Simulation summary

- rutile titania: PBE (remark: doubtful: it includes the strain energy of another functional's geometry) energy relative to the P6222 structure -4.79 meV/atom
- orthorhombic cesium peroxide (CsO) (Immm, No. 71), keeping the RbO lattice: HSE06@PBE calculated band gap 3.56 eV